- amorphous InGaZnO_x (In/Ga/Zn molar ratio 2/1/2), O atom (bonded to 1 In, 1 Ga and 2 Zn at 1.84 to 2.21 Å), no defects, quench #6: r2SCAN with semicore states (remark: such values missed their lab check; a learned potential made the glass) NQCC C_Q for ¹⁷O -2.34 MHz